First-principles data

Calculations on ordered SnS₀.₅Se₀.₅Te in P3m1 with optB88-vdW (remark: without LO-TO splitting) yield a highest zone-center phonon frequency of 241 cm-1.